First-principles data

r²SCAN + T-matrix predicts that a C$_{\mathrm{i}}$ center in α-Al$_2$O$_3$ in R$\bar{3}$c (charge -2) (remark: not checked against measurements; the defect's scattering is probably a little low; a charged defect's resonance can depend on the cell's size) has a lowest resonant phonon-scattering frequency (sharp or broad, from the scattering phase shifts) of 3.9 THz. DFT-r2SCAN predicts that an O atom (bonded to 2 In and 1 Ga; 3.76 Å from the defect) at interstitial H (charge -1; as H on metal; nearest metals Ga at 1.8 Å, In at 1.9 Å, In at 3.0 Å, In at 3.6 Å and In at 3.7 Å) in amorphous In-Ga oxide (In:Ga = 1:1) (remark: such values missed their lab check; a learned potential made the glass; usually not the lowest form at this charge; includes a lasting rearrangement of the glass) has a quadrupole coupling C_Q of ¹⁷O of -3.54 MHz and a field-gradient asymmetry η of 0.83. TASK predicts that an O vacancy near the interface of Si4O5N2 on Si(001) (4.7 Å into the amorphous Si4O5N2 from interface 1, at a site bonded to 2 Si) (remark: one site in one model; shallow levels aren't counted; the defect moves or rebonds away from this site; its rebonding leaves an atom further out short of a bond) has a stable charge with the Fermi level at the VBM of Si of 1 e and a stable charge with the Fermi level at the CBM of Si of 0.00 e. ωB97M-V/SMD//B3LYP-D4 with no outer waters predicts that aqueous [Rh(NO3)(H2O)5]²⁺ (octahedral, singlet, ligand bound by 1 O; ligand, in any protonation state: nitrate) has an intrinsic atomic orbital charge on Rh of 1.43 e, an intrinsic atomic orbital charge on the NO3 ligand of -0.63 e, a mean intrinsic atomic orbital charge per water ligand of 0.24 e and an intrinsic atomic orbital charge on the most positive H of 0.456 e. r²SCAN+rVV10 predicts that Hf(NMe2)4 adsorbed on Ge(111), with one H on each top Ge atom (coverage 0.80 per nm², intact) has a deformation energy of the surface of 0.03 eV, a deformation energy of the adsorbate of 0.05 eV, an interaction energy of the deformed adsorbate and surface of -0.66 eV and a nonlocal dispersion term of the adsorption energy of -0.54 eV. LAK ΔSCF on r²SCAN geometries predicts that a Zn atom (neighbours O at 1.91, 1.96 and 2.11 Å; H at 1.56 Å; nearest metal Ga at 2.88 Å; 1.56 Å from the defect) at an O vacancy holding one H (charge -1; as H on metal; the missing O was bonded to 1 In, 1 Ga and 1 Zn; nearest metals Ga at 1.6 Å, In at 1.9 Å, Zn at 1.9 Å, Ga at 3.2 Å and In at 3.5 Å) in non-crystalline InGaZnO$_4$ formed by cooling at 3 kelvin per picosecond (remark: not checked against measurements; a learned potential made the glass; metals trap two of the electrons, and in HSE06 such forms are almost never as stable as charge +1; includes a lasting rearrangement of the glass; without the cell's charged background, about 0.2 eV higher per unit of positive charge) has a core-level Zn 2p binding-energy shift (relative to its element's mean in the defect-free film) of -0.10 eV. r²SCAN with half a core hole gives an O atom (neighbours Ga at 1.81 Å (which has 4 O), Ga at 1.91 Å (5 O), Zn at 1.99 Å (4 O)) in amorphous Ga-Zn oxide (Ga:Zn = 2:1) (defect-free, quenched sample 4, 1 eV broadening, energy scale calibrated to ZnO's measured peak) (remark: such values missed their lab check; a learned potential made the glass) an onset of the O K-edge absorption (where the cross-section reaches 0.25 Mb) of 532.52 eV, a centroid of the O K-edge absorption (over 528 to 548 eV) of 539.38 eV, a peak energy of the O K-edge absorption (1st of 4 peaks) of 535.7 eV, a peak energy of the O K-edge absorption (2nd of 4 peaks) of 538.3 eV, a peak energy of the O K-edge absorption (3rd of 4 peaks) of 542.1 eV and a peak energy of the O K-edge absorption (4th of 4 peaks) of 543.7 eV. harmonic transition-state theory on optB88-vdW//rev-vdW-DF2 predicts that the reaction Ir(Cp)* + H* → Ir* + CpH* on Ir(100) (remark: the same calculation in rev-vdW-DF2 missed its lab check on barriers; only an estimate, as no saddle converged) has a log10 of the forward rate constant in s⁻¹ (200 °C, per site at unit coverages) of -10.5, a log10 of the forward rate constant in s⁻¹ (300 °C, per site at unit coverages) of -6.4, a log10 of the forward rate constant in s⁻¹ (400 °C, per site at unit coverages) of -3.6 and a log10 of the backward rate constant in s⁻¹ (300 °C, per site at unit coverages) of 0.3.